When B on Si's site next to interstitial Fe in diamond cubic Si (space group Fd-3m) (charge +1, spin 2, about Cs symmetry, nucleus: Si with 1 B at 2.17 Å, 3 Si at 2.37 to 2.47 Å and 1 Fe at 2.54 Å, 2.54 Å from the atom with the most spin, mean of 2 alike) is calculated with DFT-HSE06 (remark: the isotropic part lacks core polarization), the weakest principal silicon-29 hyperfine coupling is -2.63 MHz, the ²⁹Si principal hyperfine coupling constant (intermediate in magnitude) is -2.78 MHz and the silicon-29 hyperfine interaction along the principal axis of strongest coupling is -9.29 MHz.
When the Re(Si) defect in alpha-quartz SiO2 (space group P3221, trigonal) (charge -1, spin 2, about C2 symmetry, nucleus: Si with 4 O at 1.58 to 1.63 Å, 3.18 Å from the atom with the most spin, mean of 2 alike) is calculated with DFT-HSE06 (remark: the ground state is unsure; the isotropic part lacks core polarization), the weakest principal silicon-29 hyperfine coupling is -5.37 MHz, the ²⁹Si principal hyperfine coupling constant (intermediate in magnitude) is -5.86 MHz and the silicon-29 hyperfine interaction along the principal axis of strongest coupling is -7.74 MHz.
We ran DFT-HSE06 on N(i)-F(C) in 4H-SiC (4H polytype, charge +1, spin 1/2, on the hexagonal site of C, about Cs symmetry, nucleus: Si with 1 N at 1.78 Å and 3 C at 1.86 to 1.87 Å, 1.78 Å from the atom with the most spin) (remark: a lower, rearranged state exists; the isotropic part lacks core polarization) and found that its weakest principal silicon-29 hyperfine coupling is 21.9 MHz, its ²⁹Si principal hyperfine coupling constant (intermediate in magnitude) is 22.0 MHz and its silicon-29 hyperfine interaction along the principal axis of strongest coupling is 22.7 MHz.
When Al on Si's site in Si2N2O (space group Cmc21) (charge +1, spin 1, about C1 symmetry, nucleus: Si with 1 O at 1.60 Å and 3 N at 1.70 to 1.77 Å, 1.77 Å from the atom with the most spin, mean of 2 alike) is calculated with DFT-HSE06 (remark: the isotropic part lacks core polarization), the weakest principal silicon-29 hyperfine coupling is 11.7 MHz, the ²⁹Si principal hyperfine coupling constant (intermediate in magnitude) is 12.1 MHz and the silicon-29 hyperfine interaction along the principal axis of strongest coupling is 12.4 MHz.
When H(i)-Ti(Si) in beta-Si3N4 (charge 0, spin 1/2, about Cs symmetry, nucleus: Si with 4 N at 1.73 to 1.74 Å, 4.64 Å from the atom with the most spin) is calculated with DFT-HSE06 (remark: the isotropic part lacks core polarization), the weakest principal silicon-29 hyperfine coupling is -3.83 MHz, the ²⁹Si principal hyperfine coupling constant (intermediate in magnitude) is -3.95 MHz and the silicon-29 hyperfine interaction along the principal axis of strongest coupling is -5.06 MHz.